Crystal, Symmetry, Case, Theory, Remark, Result, experimental value
tetradymite-type Sb2Te2Se, -, F-on-Se substitution (FSe), r2SCAN+rVV10 with HSE06 band edges, further charges may be stable, transition level above valence band (+1/0) 0.34 eV; transition level below conduction band (+1/0) 0.00 eV, -
Ba3SnP3, P2_1/c, "Se-on-P substitution (SeP), 4e (0.26, 0.7, 0.87)", r2SCAN+rVV10 with HSE06 band edges, -, transition level above valence band (+1/-1) 0.95 eV; transition level below conduction band (+1/-1) 0.42 eV, -
rutile SnO2, P4_2/mnm, H-Zn pair (H_i–Zn_Sn), HSE06, -, transition level above valence band (0/-1) 0.99 eV; transition level below conduction band (0/-1) 1.85 eV, -
cubic Dy2O3, -, "Na-on-Dy substitution (NaDy), on the 8a site, fractional coordinates 0, 0, 0", HSE06, further charges may be stable; 4f levels left out, transition level above valence band (+2/-1) 0.96 eV; transition level below conduction band (+2/-1) 4.52 eV; transition level above valence band (-1/-2) 1.09 eV; transition level below conduction band (-1/-2) 4.40 eV, -
monoclinic Ga2O3, -, vacancy-In pair (VGa–InGa), PBE0, In_Ga–v_Ga(-3) may not be converged; In_Ga–v_Ga can rearrange into a lower defect, transition level above valence band (-2/-3) 2.68 eV, -
AgZn2GaO4, I-42m, N-on-O substitution (NO), HSE06, -, transition level above valence band (0/-1) 1.61 eV; transition level below conduction band (0/-1) 0.04 eV, -
CaTe3O8, C2/c, "F on O's site, site 8f at 0.1 0.24 0.12", r2SCAN with HSE06 band edges, -, transition level above valence band (+1/-1) 2.28 eV; transition level below conduction band (+1/-1) 1.42 eV, -
wurtzite AlN, -, Fe-on-Al substitution (FeAl), PBE0, -, transition level above valence band (+1/0) 0.77 eV; transition level above valence band (0/-1) 3.76 eV, "AlN (P63mc): defect level above the valence band 3 eV (polycrystal, for Fe, acceptor, (-/0) transition, photoluminescence excitation spectroscopy)"